Computed values

crystal  space group  case  functional  closest titanium–nitrogen distance, charge state +3 [Å]  closest titanium–nitrogen distance, charge state +2 [Å]  closest titanium–nitrogen distance, charge state +1 [Å]  closest titanium–carbon distance, charge state 0 [Å]  closest titanium–nitrogen distance, charge state -1 [Å]  closest titanium–carbon distance, charge state -2 [Å]
Si2CN4  Aea2  interstitial Ti  r2SCAN meta-GGA  2.11  2.20  2.04  2.06  2.10  2.06